Compound, Symmetry, System, Method, Remark, Result
HfTi2V2N5, I4/mmm, "(001) surface, 10.6 Å film", DFT (r2SCAN), -, mean distance to the nearest neighbour 2.048 Å; distance between the film's outermost nuclei 8.723 Å; shortest distance between two atoms 1.966 Å
strontium hexafluorogermanate(1 1 0) slab, "Fm-3m, no. 225", 8.9 Å thick, hybrid DFT (HSE06), -, mean distance to the nearest neighbour 1.868 Å; distance between the film's outermost nuclei 8.351 Å; shortest distance between two atoms 1.736 Å
ordered In0.8Ga0.2P(1 0 0) slab, "I-4m2, no. 119", 8.2 Å thick, hybrid DFT (HSE06), -, mean distance to the nearest neighbour 2.475 Å; distance between the film's outermost nuclei 6.812 Å; shortest distance between two atoms 2.340 Å
ZrWO4(1 1 0) slab, "I4_1/amd, no. 141", 3.5 Å thick, DFT (r2SCAN), -, mean distance to the nearest neighbour 2.000 Å; distance between the film's outermost nuclei 2.123 Å; shortest distance between two atoms 1.987 Å
Zr2Ti2C3N(11-20) slab, "R-3m, no. 166", 7.9 Å thick, DFT (r2SCAN), -, mean distance to the nearest neighbour 2.136 Å; distance between the film's outermost nuclei 6.542 Å; shortest distance between two atoms 2.012 Å
Au6Cu5In, -, "(001)-cut slab, t_film ≈ 13 Å, surface ∥ parent {110}_cubic, outermost Au → Ag", DFT-PBEsol, -, mean distance to the nearest neighbour 2.640 Å; height between the outermost atoms 11.30 Å; distance from a replaced site to the nearest atom of the rest of the film 2.644 Å
VTa2NbC4(11-20) slab, "R-3m, no. 166", 6.2 Å thick, DFT (r2SCAN), -, mean distance to the nearest neighbour 2.059 Å; distance between the film's outermost nuclei 4.731 Å; shortest distance between two atoms 1.934 Å
tantalum diboride(1 1 0) slab, "I4_1/amd, no. 141", 11.2 Å thick, DFT (r2SCAN), -, mean distance to the nearest neighbour 1.956 Å; distance between the film's outermost nuclei 10.08 Å; shortest distance between two atoms 1.687 Å
YCr6Ge6(10-11) slab, "P6/mmm, no. 191", 7.7 Å thick, DFT (r2SCAN), doubtful, mean distance to the nearest neighbour 2.534 Å; distance between the film's outermost nuclei 7.045 Å; shortest distance between two atoms 2.485 Å
BaRhTeO6(11-20) slab, "P312, no. 149", 5.2 Å thick, DFT (r2SCAN), -, mean distance to the nearest neighbour 1.933 Å; distance between the film's outermost nuclei 5.018 Å; shortest distance between two atoms 1.809 Å
CrAl4(0 0 1) slab, "I4/m, no. 87", 10.3 Å thick, DFT-PBEsol, doubtful, mean distance to the nearest neighbour 2.635 Å; distance between the film's outermost nuclei 8.842 Å; shortest distance between two atoms 2.615 Å
nickel monoboride(1 1 0) slab, "I4_1/amd, no. 141", 6.2 Å thick, DFT (r2SCAN), -, mean distance to the nearest neighbour 1.907 Å; distance between the film's outermost nuclei 5.029 Å; shortest distance between two atoms 1.742 Å
HgInPSe(11-20) slab, "R3m, no. 160", 8.4 Å thick, hybrid DFT (HSE06), -, mean distance to the nearest neighbour 2.517 Å; distance between the film's outermost nuclei 6.867 Å; shortest distance between two atoms 2.457 Å
Sc3Hf2N4(0 0 1) slab, "C2/m, no. 12", 13.4 Å thick, DFT (r2SCAN), -, mean distance to the nearest neighbour 2.168 Å; distance between the film's outermost nuclei 11.85 Å; shortest distance between two atoms 2.047 Å
Ti3Ta(1 0 0) slab, "Imm2, no. 44", 5.6 Å thick, DFT (r2SCAN), -, mean distance to the nearest neighbour 2.690 Å; distance between the film's outermost nuclei 4.398 Å; shortest distance between two atoms 2.621 Å
La4HfAs5(1 0 0) slab, "I4, no. 79", 9.4 Å thick, DFT (r2SCAN), -, mean distance to the nearest neighbour 2.806 Å; distance between the film's outermost nuclei 8.799 Å; shortest distance between two atoms 2.585 Å
TaVN(11-20) slab, "P3m1, no. 156", 6.0 Å thick, DFT (r2SCAN), -, mean distance to the nearest neighbour 1.978 Å; distance between the film's outermost nuclei 4.455 Å; shortest distance between two atoms 1.898 Å
Ta5Mo3(0 1 0) slab, "C2/m, no. 12", 4.8 Å thick, DFT (r2SCAN), -, mean distance to the nearest neighbour 2.595 Å; distance between the film's outermost nuclei 2.950 Å; shortest distance between two atoms 2.413 Å
barium titanate(0 0 1) slab, "C2/m, no. 12", 12.1 Å thick, hybrid DFT (HSE06), -, mean distance to the nearest neighbour 1.967 Å; distance between the film's outermost nuclei 10.64 Å; shortest distance between two atoms 1.694 Å
TiNb2C(10-10) slab, "P6_3/mmc, no. 194", 5.3 Å thick, DFT (r2SCAN), -, mean distance to the nearest neighbour 2.244 Å; distance between the film's outermost nuclei 5.490 Å; shortest distance between two atoms 2.127 Å
CoPt3, -, "(111)-cut slab, ~11 Å thick, outermost Co replaced by Ti", DFT-PBEsol, -, mean distance to the nearest neighbour 2.681 Å; height between the outermost atoms 8.912 Å; distance from a replaced site to the nearest atom of the rest of the film 2.690 Å
CaRhAsF, P4/nmm, "(101) surface, 10.8 Å film", DFT (r2SCAN), -, mean distance to the nearest neighbour 2.356 Å; distance between the film's outermost nuclei 10.35 Å; shortest distance between two atoms 2.312 Å
TiNb2C2(1 1 0) slab, "C2/c, no. 15", 8.9 Å thick, DFT (r2SCAN), -, mean distance to the nearest neighbour 2.086 Å; distance between the film's outermost nuclei 7.593 Å; shortest distance between two atoms 2.047 Å
IrGe2(1 1 0) slab, "Fm-3m, no. 225", 16.7 Å thick, DFT (r2SCAN), -, mean distance to the nearest neighbour 2.527 Å; distance between the film's outermost nuclei 14.49 Å; shortest distance between two atoms 2.501 Å
RuRh2Pt(1 0 0) slab, "I4/mmm, no. 139", 5.7 Å thick, DFT (r2SCAN), -, mean distance to the nearest neighbour 2.635 Å; distance between the film's outermost nuclei 3.706 Å; shortest distance between two atoms 2.621 Å
Mg3YZn3(0001) slab, "P6_3/m, no. 176", 4.5 Å thick, DFT (r2SCAN), -, mean distance to the nearest neighbour 2.753 Å; distance between the film's outermost nuclei 2.645 Å; shortest distance between two atoms 2.722 Å
UAu2(10-10) slab, "P6/mmm, no. 191", 16.6 Å thick, DFT-PBEsol, not the ground state, mean distance to the nearest neighbour 2.822 Å; distance between the film's outermost nuclei 15.23 Å; shortest distance between two atoms 2.757 Å
lutetium(III) telluride(0 1 0) slab, "Fddd, no. 70", 11.9 Å thick, hybrid DFT (HSE06), -, mean distance to the nearest neighbour 2.966 Å; distance between the film's outermost nuclei 10.02 Å; shortest distance between two atoms 2.918 Å
ordered GeS0.5Te0.5(0 1 0) slab, "P2_1/m, no. 11", 8.0 Å thick, hybrid DFT (HSE06), -, mean distance to the nearest neighbour 2.485 Å; distance between the film's outermost nuclei 6.297 Å; shortest distance between two atoms 2.313 Å
Hf4Rh3Zn(1 0 0) slab, "I4/mmm, no. 139", 11.6 Å thick, DFT (r2SCAN), -, mean distance to the nearest neighbour 2.694 Å; shortest distance between two atoms 2.569 Å
Sr2MgSn, Fm-3m, "(110) surface, 17.0 Å film", DFT (r2SCAN), -, mean distance to the nearest neighbour 3.449 Å; distance between the film's outermost nuclei 14.87 Å; shortest distance between two atoms 3.397 Å
Cu2HfS2Se, C2/m, "(001) surface, 13.3 Å film", hybrid DFT (HSE06), -, mean distance to the nearest neighbour 2.348 Å; distance between the film's outermost nuclei 12.26 Å; shortest distance between two atoms 2.280 Å